Computed values

crystal	symmetry	case	theory	site-projected net spin of p character (PAW sphere) [electrons]
wurtzite AlN	P63mc	Ge on Al's site next to Hf on Al's site, charge -1, spin 1/2, about Cs symmetry, nucleus: N with 3 Al at 1.88 to 1.90 Å and 1 Ge at 2.00 Å, 4.11 Å from the atom with the most spin, mean of 2 alike	HSE06	0.017